Computed values

SCAN run on Cd2Zn4Mg3Se9 [Cm] (remark: doubtful: it includes the strain energy of another functional's geometry) finished: energy of mixing from MgCd2Se3 and MgZn2Se3 in the P3m1 structure = -0.291 meV/atom